| Formula | experimental value | Method | Remark | Result |
|---|---|---|---|---|
| Pnma SnS(100) on C2/m Sb2AsS2(20-1) | - | r2SCAN+rVV10 with HSE06 band edges | this method missed its lab check | valence-band offset (SnS minus Sb2AsS2) -0.23 eV; conduction-band offset (SnS minus Sb2AsS2) 0.30 eV |
| Bi2Te3(0001)/Ba4Ta2O9(0001) | - | r2SCAN+rVV10 with HSE06 band edges | - | valence-band offset (Bi2Te3 minus Ba4Ta2O9) 0.27 eV; conduction-band offset (Bi2Te3 minus Ba4Ta2O9) -5.25 eV |
| P4/nmm Bi2OS2(001) on Cm InGa3N4(010) [wurtzite (11-20)] | - | r2SCAN+rVV10 with HSE06 band edges | - | valence-band offset (Bi2OS2 minus InGa3N4) 0.71 eV; conduction-band offset (Bi2OS2 minus InGa3N4) -0.81 eV |
| CsPbCl3(100)/SnO(001) | - | r2SCAN+rVV10 with HSE06 band edges | this method missed its lab check | valence-band offset (CsPbCl3 minus SnO) -0.16 eV; conduction-band offset (CsPbCl3 minus SnO) 0.94 eV |
| Pnna BiNbO4(010) on P-3m1 Ba5Nb4O15(0001) | - | r2SCAN+rVV10 with HSE06 band edges | this method missed its lab check | valence-band offset (BiNbO4 minus Ba5Nb4O15) 0.00 eV; conduction-band offset (BiNbO4 minus Ba5Nb4O15) -0.08 eV |
| Ba3P2O8(0001)/trigonal GeO2(10-10) | - | r2SCAN+rVV10 with HSE06 band edges | - | valence-band offset (Ba3P2O8 minus GeO2) 1.61 eV; conduction-band offset (Ba3P2O8 minus GeO2) 3.24 eV |
| CdZnTe2(001) [zincblende (100)]/rhombohedral GeTe(11-20) | - | r2SCAN+rVV10 with HSE06 band edges | this method missed its lab check | valence-band offset (CdZnTe2 minus GeTe) -0.20 eV |
| K3AuO(100)/Cu2ZnGeS4(001) | - | r2SCAN+rVV10 with HSE06 band edges | - | valence-band offset (K3AuO minus Cu2ZnGeS4) -0.48 eV; conduction-band offset (K3AuO minus Cu2ZnGeS4) -0.74 eV |
| Gd3NbO7(100)/Cu2GeS3(010) | - | r2SCAN+rVV10 with HSE06 band edges | 4f levels left out | valence-band offset (Gd3NbO7 minus Cu2GeS3) -2.70 eV; conduction-band offset (Gd3NbO7 minus Cu2GeS3) 0.33 eV |
| PtO2(110)/InGaSb2(001) [zincblende (100)] | - | r2SCAN+rVV10 with HSE06 band edges | this method missed its lab check | valence-band offset (PtO2 minus InGaSb2) -0.85 eV |
| Bi2GeTe4(0001)/BaS(100) | - | r2SCAN+rVV10 with HSE06 band edges | this method missed its lab check | valence-band offset (Bi2GeTe4 minus BaS) 0.27 eV; conduction-band offset (Bi2GeTe4 minus BaS) -2.68 eV |
| InAs(100)/MgGeAs2(001) | - | r2SCAN+rVV10 with dielectric-dependent hybrid r2SCAN band edges | not checked against measurements | valence-band offset (InAs minus MgGeAs2) 0.28 eV |
| ZnSnSb2(100)/CuInTe2(001), lattice match 2 | - | r2SCAN+rVV10 with dielectric-dependent hybrid r2SCAN band edges | not checked against measurements | valence-band offset (ZnSnSb2 minus CuInTe2) 0.07 eV; conduction-band offset (ZnSnSb2 minus CuInTe2) -0.39 eV |
| SiO2(001) [P41212]/CaPtO3(110) | - | r2SCAN+rVV10 with HSE06 band edges | - | valence-band offset (SiO2 minus CaPtO3) -2.83 eV; conduction-band offset (SiO2 minus CaPtO3) 1.63 eV |
| Amm2 BaTiO3(100) on Pnma CaSnO3(010) | - | r2SCAN+rVV10 with HSE06 band edges | - | valence-band offset (BaTiO3 minus CaSnO3) 0.72 eV; conduction-band offset (BaTiO3 minus CaSnO3) 0.02 eV |
| Bi2GeTe4(0001)/MoSe2(0001) | - | r2SCAN+rVV10 with HSE06 band edges | this method missed its lab check | valence-band offset (Bi2GeTe4 minus MoSe2) 0.18 eV; conduction-band offset (Bi2GeTe4 minus MoSe2) -1.10 eV |
| P-3m1 Nd2O2Se(0001) on C2/m BiSe2(10-1) | - | r2SCAN+rVV10 with HSE06 band edges | 4f levels left out | valence-band offset (Nd2O2Se minus BiSe2) 0.16 eV; conduction-band offset (Nd2O2Se minus BiSe2) 2.44 eV |
| Bi2SiO5(100)/YTaO4(001) | - | r2SCAN+rVV10 with HSE06 band edges | this method missed its lab check | valence-band offset (Bi2SiO5 minus YTaO4) 0.09 eV; conduction-band offset (Bi2SiO5 minus YTaO4) -1.89 eV |
| SiGe(110)/CuAlSe2(110) | - | r2SCAN+rVV10 | not checked against measurements | valence-band offset (SiGe minus CuAlSe2) 0.67 eV; conduction-band offset (SiGe minus CuAlSe2) -0.17 eV |
| AlAs(100)/BiSe2(100) | - | r2SCAN+rVV10 with HSE06 band edges | - | valence-band offset (AlAs minus BiSe2) -0.66 eV; conduction-band offset (AlAs minus BiSe2) 0.62 eV |
| ScVO4(101)/Li2AgSb(110) | - | r2SCAN+rVV10 with HSE06 band edges | this method missed its lab check | valence-band offset (ScVO4 minus Li2AgSb) -4.31 eV; conduction-band offset (ScVO4 minus Li2AgSb) -0.84 eV |
| CsPbCl3(100)/LaCuOS(001) | - | r2SCAN+rVV10 with HSE06 band edges | this method missed its lab check | valence-band offset (CsPbCl3 minus LaCuOS) 0.07 eV; conduction-band offset (CsPbCl3 minus LaCuOS) -1.45 eV |
| InAs(100)/AlSb(100), lattice match 2 | the interface of InAs with AlSb: valence band offset = 0.11 eV (AlSb's edge is the higher, 300 K) | r2SCAN+rVV10 | - | valence-band offset (InAs minus AlSb) -0.18 eV |
| ZnSnSb2(101)/AgGaTe2(101), lattice match 2 | - | r2SCAN+rVV10 with dielectric-dependent hybrid r2SCAN band edges | this method missed its lab check | valence-band offset (ZnSnSb2 minus AgGaTe2) 0.40 eV; conduction-band offset (ZnSnSb2 minus AgGaTe2) -0.44 eV |